First-principles data

Formula & Symmetry & System & Method & Remark & Surface formation energy [J/m^2] \\
\hline
orthorhombic caesium lead bromide & - & (010)-oriented surface & r²SCAN+rVV10 & - & 0.23 \\
Ca$_{9}$O$_{9}$W$_{2}$ & P4/nmm, tetragonal & (001)-oriented surface & r2SCAN & - & 3.25 \\
N$_{4}$SiSnZn$_{2}$ & Pc, monoclinic & (210)-oriented surface & r2SCAN & may be polar & 1.86 \\
ordered Mg$_{0.5}$Cd$_{0.5}$As$_{2}$ & P2$_{1}$/c, monoclinic & (100)-oriented surface & r2SCAN & - & 0.39 \\
AgCoSbTe3 & P21 & (001) surface, no spin & r²SCAN+rVV10 & - & 0.53 \\
BOsRe$_{2}$Si$_{2}$Zr$_{3}$ & Amm2, orthorhombic & (102)-oriented surface & r2SCAN & - & 2.64 \\
BaKSiTe$_{3}$ & C2/m, monoclinic & (11$\bar{1}$)-oriented surface & r2SCAN & - & 0.31 \\
Co$_{2}$MnSi$_{2}$ & P$\bar{3}$m1, trigonal & (02$\bar{2}$1)-oriented surface & r2SCAN & - & 1.78 \\
Ca12IrPb4 & Im-3m & (110) surface & r2SCAN & perhaps lowered by a distortion & 0.59 \\
Cs$_{2}$Cu$_{2}$I$_{6}$Mg & P2$_{1}$/m, monoclinic & (012)-oriented surface & r²SCAN+rVV10 & perhaps lowered by a distortion & 0.22 \\
BNbW & Cmcm, orthorhombic & (130)-oriented surface & r2SCAN & - & 3.83 \\
Li$_{6}$N$_{14}$Ta$_{7}$ & R$\bar{3}$, rhombohedral & (0001)-oriented surface & r2SCAN & - & 0.76 \\
BaLu$_{2}$O$_{4}$ & Pnma, orthorhombic & (410)-oriented surface & r2SCAN & - & 1.22 \\
Co$_{2}$RuSc$_{8}$ & C2/m, monoclinic & (010)-oriented surface, no spin & r²SCAN+rVV10 & - & 1.57 \\
F$_{16}$HgO$_{16}$P$_{8}$TcTl$_{6}$ & C2/m, monoclinic & (20$\bar{1}$)-oriented surface & r²SCAN+rVV10 & - & 0.29 \\
Li4Sr2LuAlSiN6 & Cm & (11-1) surface & r2SCAN & may be polar & 1.11 \\